First-principles data

compound	space group	system	functional	remark	result	measured
orthorhombic MoGa₄	Immm	at p = 8 GPa	DFT (PBEsol)	doubtful	near-Fermi-level density of states (DOS, window half-width ≈ 0.2 eV) 0.188 states/eV per atom	-
orthorhombic WTiO₄	Cmmm	+1% uniaxial strain parallel to [001]	DFT (PBEsol)	-	near-Fermi-level density of states (DOS, window half-width ≈ 0.2 eV) 0.597 states/eV per atom; total energy per atom referenced to zero strain 0.938 meV atom⁻¹; σ (uniaxial, tension positive) 2.893 GPa	-
orthorhombic TiAl₂	Cmmm	+2.4% uniaxial strain parallel to [100]	PW91	-	near-Fermi-level density of states (DOS, window half-width ≈ 0.2 eV) 0.475 states/eV per atom	-
ZrVS₄	-	2D sheet	DFT (LDA)	-	near-Fermi-level density of states (DOS, window half-width ≈ 0.2 eV) 0.628 states/eV per atom; electron spin polarization in an energy window around E_F 37.10 %; maximum spin magnetic moment on a single atom 0.527 μB	-
cubic MnNiInSn	F4̄3m	-	MS2	-	near-Fermi-level density of states (DOS, window half-width ≈ 0.2 eV) 0.437 states/eV per atom; average v_F 5.313 10⁵ m/s; electron spin polarization in an energy window around E_F 36.35 %; maximum spin magnetic moment on a single atom 3.903 μB	-
rhombohedral CuGaAsCl	R3m	-	PBE+D3(BJ)	-	near-Fermi-level density of states (DOS, window half-width ≈ 0.2 eV) 0.260 states/eV per atom	-
MnFePd3Ni3	Amm2	-1.5% biaxial strain in the (001) plane	RPBE	-	near-Fermi-level density of states (DOS, window half-width ≈ 0.2 eV) 0.703 states/eV per atom; electron spin polarization in an energy window around E_F -50.56 %; maximum spin magnetic moment on a single atom 3.727 μB; total energy per atom referenced to zero strain 4.212 meV atom⁻¹; avg. in-plane stress (+ = tension) -3.278 GPa	-
LiAu3	Pm-3m	-	DFT (PBEsol)	doubtful	near-Fermi-level density of states (DOS, window half-width ≈ 0.2 eV) 0.305 states/eV per atom; average v_F 7.324 10⁵ m/s	-
PdPt	Imm2	-	DFT (PBEsol)	-	near-Fermi-level density of states (DOS, window half-width ≈ 0.2 eV) 1.795 states/eV per atom	-
Pt (platinum)	-	-	DFT (PBEsol)	-	near-Fermi-level density of states (DOS, window half-width ≈ 0.2 eV) 1.780 states/eV per atom; average v_F 4.393 10⁵ m/s; shear modulus (VRH average) 66.73 GPa; E_VRH 186.0 GPa; C11 362.4 GPa; C12 257.8 GPa	shear modulus 61 GPa (fcc), Young's modulus 170 GPa (fcc, 293 K), C11 346.7 GPa (fcc, 298 K), C12 250.7 GPa (cubic, single crystal)
tetragonal Pd₃PtNiSi₅	P4mm	-	DFT (PBE)	-	near-Fermi-level density of states (DOS, window half-width ≈ 0.2 eV) 0.375 states/eV per atom	-
cubic NbP (niobium phosphide)	Fm3̄m	-	DFT (PBEsol)	-	near-Fermi-level density of states (DOS, window half-width ≈ 0.2 eV) 0.778 states/eV per atom; energy per atom referenced to the I41md structure 421.8 meV atom⁻¹	-
orthorhombic AuTe₂I	Pmma	-	DFT (PBE)	doubtful	near-Fermi-level density of states (DOS, window half-width ≈ 0.2 eV) 0.146 states/eV per atom	-
TaGe	P63/mmc	-	DFT (PBE)	-	near-Fermi-level density of states (DOS, window half-width ≈ 0.2 eV) 0.839 states/eV per atom; average v_F 3.908 10⁵ m/s	-
tetragonal Fe₃Co₂Mn	P4/mmm	-	WC	-	near-Fermi-level density of states (DOS, window half-width ≈ 0.2 eV) 0.837 states/eV per atom; electron spin polarization in an energy window around E_F 12.43 %; maximum spin magnetic moment on a single atom 2.725 μB	-
monoclinic TiWNi₄	C2/m	under biaxial strain of -2% in the (010) plane	DFT (PBE)	-	near-Fermi-level density of states (DOS, window half-width ≈ 0.2 eV) 0.641 states/eV per atom; total energy per atom referenced to zero strain 8.625 meV atom⁻¹; avg. in-plane stress (+ = tension) -4.941 GPa	-